amorphous Si3N4 with 4.3×10¹⁴ cm⁻² NH2 and 4.3×10¹⁴ cm⁻² NH, RuO4 adsorbed on a full inhibitor layer of butanoic acid (bound by nPrCOOH + NH2* → C4H7O2* + NH3; 4.3 per nm²), A = 1.16 nm², P = 10 Pa by transition-state theory on r2SCAN+rVV10 (remark: not checked against measurements; one patch of a glass that a learned potential made; the slab has a lower form; with estimated vibrations) → log10 of the fractional coverage of physisorbed or chemisorbed intact molecules in equilibrium with the gas at 250 °C, not counting reactions -6.5